crystal  symmetry  system  functional  average volume per atom [A^3/atom]
Zn5S4Se  No. 160  uniaxial strain ∥ [1-100]: +1%  Stillinger-Weber (force field)  20.5